DFT results

Task: estimate the r²SCAN result for neutral Al(Sb) in GaAl2As2Sb in No. 156 (24-atom cell, from the pure elements) (remark: doubtful).
Answer: ΔE_f 2.2 eV

Task: estimate the MACE-MPA-0 (machine-learned potential) result for a neutral Mg vacancy (site 2 of 2) in Mg2GeO4 in P-3m1 (28-atom cell, from the pure elements).
Answer: ΔE_f 9.4 eV

Q: What does GGA-PBEsol give for neutral V(In) (next to 6 As and 2 In) in In5GaAs6 in No. 38 (24-atom cell, from the pure elements)?
A: The ΔE_f is 0.9 eV.

Task: estimate the SevenNet-l3i5 (machine-learned potential) result for a neutral Mg vacancy in MgZnO2 in R-3m (under +2.4% of biaxial strain in the (0001) plane ({111} on the underlying cubic axes), 28-atom cell, from the pure elements).
Answer: ΔE_f 6.5 eV

Task: estimate the GGA-PBE result for neutral Te(Pt) (next to 6 Se) in a sheet of ordered PtSe1.5Te0.5 (24-atom cell, from the pure elements) (remark: doubtful: it includes the strain energy of another functional's geometry).
Answer: ΔE_f 1.5 eV

Q: What does SCAN give for neutral Cu(i) in CuPt-ordered GaP0.5As0.5 (28-atom cell, from the pure elements) (remark: doubtful: it includes the strain energy of another functional's geometry)?
A: The ΔE_f is 2.4 eV.

Q: What does PET-OMat-S (machine-learned potential) give for neutral Ni(S) (site 2 of 2) in nickel thiophosphate (NiPS3) in No. 12 (30-atom cell, from the pure elements) (remark: doubtful: it includes the strain energy of another functional's geometry)?
A: The ΔE_f is 1.2 eV.

Task: estimate the LDA result for neutral Ti(i) in Ti4ZnSnN2 in No. 187 (32-atom cell, from the pure elements).
Answer: ΔE_f 0.8 eV

Q: What does optB86b-vdW give for neutral Bi(Te) (site 4 of 6) in Bi3SbTe6 in No. 8 (30-atom cell, from the pure elements) (remark: doubtful: it includes the strain energy of another functional's geometry)?
A: The ΔE_f is 0.7 eV.

Q: What does GGA-PBEsol give for neutral Ti(Si) (site 1 of 2) in HfTiSi2O8 in No. 119 (36-atom cell, from the pure elements)?
A: The ΔE_f is 0.1 eV.

Q: What does PET-OMAD-S (machine-learned potential) give for neutral Al(B) (site 3 of 4) in B4AlNSb4 in No. 8 (30-atom cell, from the pure elements)?
A: The ΔE_f is 1.0 eV.

Task: estimate the PBE+D3(BJ) result for neutral V(In) (next to 1 In and 3 Se) in ordered InSe0.5S0.5 in No. 160 (28-atom cell, from the pure elements).
Answer: ΔE_f 2.5 eV

Task: estimate the PET-OMat-S (machine-learned potential) result for a neutral Si vacancy (site 1 of 2) in HfSi5N8 in I-4 (28-atom cell, from the pure elements).
Answer: ΔE_f 7.7 eV

Q: What does WC give for neutral V(Ga) (site 3 of 3) in ordered In0.5Ga0.5N in No. 156 (36-atom cell, from the pure elements) (remark: doubtful: it includes the strain energy of another functional's geometry)?
A: The ΔE_f is 6.9 eV.

Q: What does PET-OMat-S (machine-learned potential) give for neutral S(Mo) (next to 3 S and 3 Se) in ordered MoS0.5Se1.5 in No. 156 (24-atom cell, from the pure elements) (remark: doubtful: it includes the strain energy of another functional's geometry)?
A: The ΔE_f is 5.7 eV.

Task: estimate the MACE-MPA-0 (machine-learned potential) result for neutral V(N) (site 2 of 4) in GeSi2N4 in No. 9 (28-atom cell, from the pure elements).
Answer: ΔE_f 2.5 eV

Q: What does PET-OMat-S (machine-learned potential) give for a neutral Ge-on-Zn antisite in a sheet of ZnGeCl6 (32-atom cell, from the pure elements)?
A: The ΔE_f is 1.1 eV.

Task: estimate the SCAN result for neutral V(Tl) in thallium bismuth sulfide (TlBiS2) in No. 166 (28-atom cell, from the pure elements) (remark: doubtful: it includes the strain energy of another functional's geometry).
Answer: ΔE_f 1.4 eV

Task: estimate the PET-OMAD-S (machine-learned potential) result for neutral Ga(Al) (next to 6 Al and 6 Ga) in GaAl2 in No. 12 (36-atom cell, Ga-rich).
Answer: ΔE_f 0.1 eV

Task: estimate the PET-MAD-S 1.6 (machine-learned potential) result for a neutral Te vacancy in Pt2SSe2Te in Cm (36-atom cell, from the pure elements) (remark: doubtful: it relaxed to a cell whose proportions differ from the given one's by over 8%).
Answer: ΔE_f 2.0 eV

Q: What does PET-OMat-S (machine-learned potential) give for a neutral Ga vacancy (site 2 of 2) in Ga3AlAs4 in Pmm2 (32-atom cell, from the pure elements)?
A: The ΔE_f is 3.2 eV.

Q: What does GGA-PBEsol give for a neutral Cd vacancy (site 4 of 6) in Cd3Se2Te in P3m1 (36-atom cell, from the pure elements)?
A: The ΔE_f is 2.7 eV.

Q: What does GGA-PBEsol give for neutral H(i) in Al2Ni in No. 164 (27-atom cell, Ni-rich)?
A: The ΔE_f is 0.1 eV.

Task: estimate the r²SCAN result for a neutral Ga-on-In antisite in InGa2As3 in Cm (under +0.8% of biaxial strain in the (10-10) plane ({211} on the underlying cubic axes), 24-atom cell, from the pure elements) (remark: doubtful: it includes the strain energy of another functional's geometry).
Answer: ΔE_f -0.2 eV